DFT results

formula, space group, system, theory, remark, result
"Cl-covered GaN(0001), θ = 0.75 per top Ga atom", -, "one impact of a neutral 25 eV Ar atom, normal-incidence trajectory, lateral offset 1.42 Å from Cl (1.8 Å above top) and 0.16 Å from Ga (0.1 Å below top), T = 0 K", r2SCAN molecular dynamics, "not checked against measurements; one trajectory, not a mean", "count of broken slab bonds among the remaining atoms after relaxation 9; newly formed bond count in the slab among the atoms that remain, after relaxation 7"
heterostructure of SiO2 on 4H-SiC with (11-20) substrate orientation, -, C atom (bonded to 3 Si at 1.77 to 1.78 Å; 2.1 Å from the defect's centre; 6.7 Å into the 4H-SiC from the other interface) at a Si vacancy (charge -3; spin moment 1 μB; 6.8 Å into the 4H-SiC from the interface) in a stack, r2SCAN ΔSCF on HSE06 geometries, atoms' shifts narrowly missed their lab check; one small model of the interface; the mean of any spin-split line, C 1s core-level shift relative to the same atom in the defect-free structure -3.07 eV
one nitrogen atom introduced into the amorphous Ta75Si25 structure, -, "in one cell, at the highest saddle of the easiest endless path, with nearby atoms Si 1.82, Ta 2.12, Ta 2.14, Ta 2.36, Ta 2.44, Ta 2.65 Å away", r2SCAN meta-GGA, "a learned potential made the glass; no mode is imaginary here, as the unstable one also moves the host", lowest of the three N vibrational frequencies with host atoms fixed 103 1/cm; median of the three nitrogen vibration frequencies in the frozen-host approximation 380 1/cm; highest of the three normal-mode frequencies of nitrogen in a rigid host 627 1/cm
bare (0001)-oriented α-Al2O3 substrate, -, "reaction BCl3 → BCl2* + Cl* (dissociative adsorption), slab model with a 1.37 nm² lateral cell", transition-state theory on rev-vdW-DF2//r2SCAN+rVV10, r2SCAN+rVV10 missed its lab check on barriers, "lg(k/s⁻¹), adsorbed state → TS, at 100 °C 11.9"
SiH3SiH2 adsorbed on Si-terminated C54-TiSi2(111) precovered with 1.7 C6H6 per nm², -, 1.82 nm² cell, rev-vdW-DF2, -, adsorbate net charge from Bader charge analysis -0.21 e; work function shift upon adsorption 0.04 eV; wavenumber of the stiffest harmonic adsorbate mode 2150 1/cm
NiSi2 (nickel disilicide), "Fm-3m, cubic", "dissolved Nb, chemical potentials bounded by the elemental phases or spontaneous vacancy formation, competing compounds not considered", RPBE on r2SCAN geometries, not checked against measurements; this route is in doubt, "activation energy for interstitial diffusion at equilibrium under Ni-rich conditions, referenced to the most stable site 4.85 eV; activation energy for interstitial diffusion at equilibrium under Si-rich conditions, referenced to the most stable site 4.85 eV"
an O vacancy with added NH near the interface of HfO2 on Si(001), -, "0.3 Å into the amorphous HfO2 from interface 1, the upper (001) face of Si against HfO2", HSE06 hybrid DFT, one site in one model; one charge is only metastable; the passivant doesn't stay bonded at the defect; its rebonding leaves an atom further out short of a bond; this method missed its lab check, 0/-1 CTL with respect to the VBM of Si 2.68 eV
α-cristobalite SiO2(101) slab with single (Q3) silanols at a coverage of 4.9 nm⁻², -, "O atom (in C5H15N2O3Sn; bonded to 2 O) of the adsorbed product of the step O-SnMe(NMe2)2* + O3 → O-Sn(NMe2)2(OOOMe)* (earlier: SnMe(NMe2)3 binds at O-H and loses NMe2 as HNMe2), adsorption density 0.61 nm⁻²", HSE06 ΔSCF on r2SCAN+rVV10 geometries, "its lab check passed, but had no case like this; the product may have lower forms; less sure, as electrons probably drifted into a level that the hole pulls down", "O 1s binding energy (referenced to the vacuum level of the adsorbate-free surface, calibrated to one measured line) 540.76 eV; XPS chemical shift of O 1s from the substrate component 2.81 eV"
polar orthorhombic (Pca21) Hf0.5Zr0.5O2 with Pr on 18.8% of the cation sites and compensating vacancies on 4.69% of the O sites, -, "stress-free, one quasi-random Hf13Zr13Pr6O61 cell", r2SCAN+rVV10, the polar phase is strongly distorted, average Born effective charge of Pr 4.14 e; average Born effective charge of Hf 5.20 e; average Born effective charge of Zr 5.29 e; average Born effective charge of O -2.64 e
cyclo[CCH2CH2CHCHCH2CH2CH]* + O* → cyclo[CCH2CH2CHCHCH2CHCH]* + OH* on Rh(100), -, -, optB88-vdW//rev-vdW-DF2, not checked against measurements, reaction energy for separately adsorbed reactants and products -0.58 eV
Mo3Al, Pm-3n, B migration by the interstitial mechanism, PBEsol + harmonic transition-state theory on rescaled r2SCAN geometries and vibrations, "not checked against measurements; most of the impurity would be trapped at vacancies, so a measured diffusivity would be lower", common logarithm of the diffusion constant in m² s⁻¹ at 100 °C -14.1; common logarithm of the diffusion constant in m² s⁻¹ at 400 °C -10.8; common logarithm of the diffusion constant in m² s⁻¹ at 800 °C -9.3; diffusion activation energy Q (from the slope of the Arrhenius plot at 400 °C) 0.54 eV; log₁₀ of the diffusivity prefactor in m²/s at 400 °C -6.8
amorphous In-Ga-Zn oxide (In:Ga:Zn = 2:1:3), -, "O atom (of a hydroxyl; neighbours Zn at 2.03 Å (which has 3 O), Zn at 2.10 Å (3 O), Zn at 2.10 Å (4 O); H at 1.010 Å; 1.01 Å from the defect) at interstitial H (charge -1; as a hydroxyl; nearest metals Zn at 2.5 Å, Ga at 2.7 Å, Zn at 2.7 Å, In at 2.9 Å and In at 2.9 Å)", LAK ΔSCF on r2SCAN geometries, "a learned potential made the glass; it may ionize in a larger cell; metals trap two of the electrons, and in HSE06 such forms are almost never as stable as charge +1; includes a lasting rearrangement of the glass; without the cell's charged background, about 0.2 eV higher per unit of positive charge", O 1s BE shift vs. mean O BE of the defect-free film 0.71 eV
Ni-Ga compound NiGa, "Pm-3m, cubic", "(111) surface plane, relaxed 1×1 slab, t = 16.6 Å, layer spacing d = 0.83 Å at the cut, as-cleaved Ga/Ni surfaces, uppermost Ni on the Ni surface", r2SCAN meta-GGA, -, out-of-plane displacement Δz from the bulk site (positive outward) -0.31 Å; in-plane shift Δr_∥ from the bulk lattice site 0.00 Å; Bader charge -0.23 e; d_min(Ni-Ga) 2.262 Å
the gas-phase reaction Si(CH3)2(N(CH3)2)2 + Si(OH)(CH3)(OSiH3)2 → Si(CH3)(OSiH3)2(OSi(CH3)2(N(CH3)2)) + HN(CH3)2, -, second reactant: a molecular model of a silanol beside a methyl; surface modeled: a low-k organosilicate, transition-state theory with Eckart tunneling on PW6B95-D3(BJ)//ωB97X-D3(BJ), "not checked against measurements; part of the path wasn't followed, so the barrier may be higher", log₁₀ of the rate coefficient in cm³ molecule⁻¹ s⁻¹ at 400 °C in the high-pressure limit -20.5
defect complex of an oxygen vacancy and an added hydrogen atom near the a-La2O3/a-SiO2 heterointerface, -, "within non-crystalline La2O3, 2.4 Å from interface no. 1", r2SCAN meta-GGA, one site in one model; not checked against measurements, "detachment energy of hydrogen as a free atom, with the charge state staying at +1 3.43 eV; detachment energy of hydrogen as a free atom, with the charge state staying at 0 3.32 eV"
HfZrO4, P-1, "Mn on Zr's site, an ordered alloy", r2SCAN meta-GGA, this charge state isn't settled, Bader charge on Mn for defect charge state q = +3 2.02 e
non-crystalline Ga-Zn oxide of metal composition Ga:Zn = 1:5, -, "Zn atom (bonded to 4 O; 3.91 Å from the defect) (the lower in coupling of 2 such) at an O vacancy holding two H (charge +2; as one H on metal and a hydroxyl; the missing O was bonded to 4 Zn; nearest metals Zn at 1.9 Å, Zn at 2.0 Å, Zn at 2.4 Å, Zn at 2.7 Å and Zn at 3.5 Å)", r2SCAN meta-GGA, such values missed their lab check; a learned potential made the glass, zinc-67 quadrupolar coupling C_Q -7.9 MHz; asymmetry η_Q of the quadrupole coupling tensor 0.48
4H-SiC, P63mc, "B on C's site next to P on C's site, 4H polytype, charge +1, spin 1/2, on the quasi-cubic site of C and the quasi-cubic site of C, about C1 symmetry, nucleus: P with 4 Si at 2.15 to 2.17 Å, part of the defect, 3.02 Å from the atom with the most spin", r2SCAN on HSE06 geometries, -, Voronoi atomic spin population ρ 0.082 electrons
one Ga atom on free-standing monolayer 1H-WSe2 with a vacancy of one W and three of its Se neighbours (cut from the upper face), -, -, rev-vdW-DF2 on r2SCAN+rVV10 geometries, "not checked against measurements; a trap on the path costs more to leave; from below, a trap on the path costs more to leave; leaving the opening costs more", "energy barrier for penetration through the sheet from above, measured from the landing site 0.42 eV; permeation barrier through the sheet from the lower side, relative to the adsorption site where the atom lands 0.33 eV"
one Mn adatom at the triangular-microfaceted B step of the Hf(0001) surface, -, -, transition-state theory on PBEsol, "the same calculation in r2SCAN+rVV10 missed its lab check on barriers; functionals disagree on its spin; only a scale, as the barrier is under 3 kT", "hopping rate per path along the step edge, at its foot, at 25 °C 5e+11 s⁻¹; hopping rate per path along the step edge, at its foot, at 100 °C 7.2e+11 s⁻¹; hopping rate per path along the step edge, at its foot, at 250 °C 1.1e+12 s⁻¹; hopping rate per path along the step edge, at its foot, at 400 °C 1.4e+12 s⁻¹"
"Si(110), with one H on each top Si atom", -, "etch step (*Si)(*SiH)2Si• + CH2F2(g) → (*Si)(*SiH)2SiF + CH2F(g) (the dangling bond taking F from CH2F2), 1.25 nm² cell", HSE06-D3(BJ)//r2SCAN+rVV10, "its k-points omit Γ, so the gap may be too wide", "theoretical E_g of the thin slab before reaction, surface states included 1.57 eV; vacuum-aligned HOMO level of the starting slab -5.28 eV; position of the slab's lowest empty level prior to reaction, with the vacuum level set to zero -3.71 eV; theoretical electronic gap of the thin slab model at the TS geometry, counting surface states 1.11 eV; theoretical band gap E_g of the thin slab after reaction (surface states included, any gas-phase product removed) 2.51 eV; highest occupied orbital energy ε_HOMO of the slab relative to E_vac (post-step, any volatile product removed) -5.69 eV"
the reactant complex of the gas-phase ligand exchange TiH3I + BH3 → TiH4 + BH2I, -, singlet, ωB97M-V//ωB97X-D3(BJ), not checked against measurements, "H(298 K) − ΣH(free reactants, 298 K) -237.1 kJ/mol"
excess Y atom in non-crystalline Ta2O5, -, "in charge state +3, mean value across supercells", r2SCAN meta-GGA, not checked against measurements; a learned potential made the glass, overall barrier to travel 10 Å from the most stable position 2.79 eV
HfB2 (hafnium diboride), "P6/mmm, hexagonal", "vacancy-mediated migration of Os, Hf-substitutional, in a pair with V_Hf, rich limits at Δμ_i = 0 or zero vacancy formation energy, whichever is reached first, without other compounds", optB86b-vdW on r2SCAN geometries, the same calculation in r2SCAN missed its lab check; may not be converged with the cell's size; an upper bound; diffusion in real samples may be far faster, "activation energy of diffusion with equilibrium vacancies, Hf-rich 9.50 eV; activation energy of diffusion with equilibrium vacancies, B-rich 6.38 eV"
glassy Ga2O3, -, "Ga atom (bonded to 4 O; 3.39 Å from the defect) at interstitial H (charge -1; as H on metal; nearest metals Ga at 1.7 Å, Ga at 1.9 Å, Ga at 2.8 Å, Ga at 3.2 Å and Ga at 3.3 Å)", r2SCAN meta-GGA, "not checked against measurements; a learned potential made the glass; usually not the lowest form at this charge; without the cell's charged background, about 0.2 eV higher per unit of positive charge; with the core hole its sign may differ", initial-state ΔBE(Ga 1s) vs. the Ga mean in the defect-free film -0.28 eV; initial-state chemical shift of the Ga 1s XPS binding energy from the same atom's defect-free value -0.03 eV
β-Si3N4, P63/m, "Bi on Si's site, charge 0, spin 1/2, about Cs symmetry, nucleus: N with 2 Si at 1.70 Å and 1 Bi at 2.09 Å, 3.32 Å from the atom with the most spin", HSE06 hybrid DFT, this charge is never the stable one, local p-channel spin population (PAW-sphere projection) 0.060 electrons
surface-hydroxylated anatase TiO2(001) (4.7 OH_t/nm²), -, "Ti atom (bonded to 4 Cl, and to O of the surface) of intact adsorbed TiCl4, adsorption density 0.78 nm⁻²", PBEsol ΔSCF on r2SCAN+rVV10 geometries, "not checked against measurements; the real surface's full reconstruction is left out; a bond of the surface opens; less sure, as electrons probably drifted into a level that the hole pulls down; less sure for a transition metal in a compound", ΔE_B(Ti 2p3/2) relative to Ti bound to 4 Cl in TiCl4(g) -1.40 eV
monoclinic hafnium dioxide, "P2_1/c, monoclinic", "La_Hf–Cu_i complex, μ_tot(q = +1) = 1 μB, μ_tot(q = 0) = 0 μB", HSE06 hybrid DFT, "one vibration describes it poorly; the host also self-traps holes; such barriers missed their lab check, and real ones can be far lower", "classical hole trapping barrier from configuration-coordinate potential energy curves, defect charge 0 before capture 0.22 eV; Marcus barrier for hole capture in charge state 0 0.16 eV"
HCOOH* dissociating to COOH* + H* on Ru(0001) at 1.9 chd/nm², -, "1.59 nm² cell, chd: 1,3-cyclohexadiene", harmonic transition-state theory on r2SCAN+rVV10//rev-vdW-DF2, the same calculation in rev-vdW-DF2 missed its lab check on clean surfaces' barriers, "200 °C forward rate constant, log10(k/s⁻¹) 12.4; 300 °C forward rate constant, log10(k/s⁻¹) 12.4; 400 °C forward rate constant, log10(k/s⁻¹) 12.5; base-10 logarithm of the per-site reverse rate constant in s⁻¹ at 300 °C and unit coverages 3.0"
LaCl3(10-10) surface, -, "top La atom (originally bonded to 8 Cl) carrying 3 NMe2 (the surface has 3 Cl fewer), periodic surface cell, 1.96 nm² in area", r2SCAN+rVV10, a state may be metastable, Bader charge of the La atom 2.07 e; combined Bader charge of the ligands -1.72 e; distance the La atom is displaced outwards 0.67 Å; shortest lanthanum–surface bond length 2.95 Å; number of surface atoms still bonded to the La atom 4
non-crystalline Ga-Zn oxide of metal composition Ga:Zn = 1:2, -, "Ga atom (with a share of the trapped electrons; neighbours O at 1.91, 1.93 and 2.00 Å; nearest metal Zn at 2.47 Å; 1.42 Å from the defect) at an O vacancy (charge 0; the missing O was bonded to 1 Ga and 3 Zn; nearest metals Ga at 1.4 Å, Zn at 2.0 Å, Zn at 2.4 Å, Zn at 2.5 Å and Ga at 3.4 Å)", LAK ΔSCF on r2SCAN geometries, not checked against measurements; a learned potential made the glass; includes a lasting rearrangement of the glass, Ga 2p BE shift vs. mean Ga BE of the defect-free film -0.66 eV
Cu at the Mo(110)/N-terminated wurtzite AlN(000-1) coincidence interface, -, "one solute per 0.84 nm² of interface, lattice-matched at 6:5 surface cells with a 19.5° twist, mismatch strain of 1.4% and -0.6% taken up by AlN", r2SCAN meta-GGA, "not checked against measurements; an idealized interface, with no sites tried inside the AlN; includes a transfer of charge that parted faces wouldn't have", "solute free-surface segregation energy, AlN fracture surface vs bulk Mo substitutional site (negative if favourable) -1.29 eV"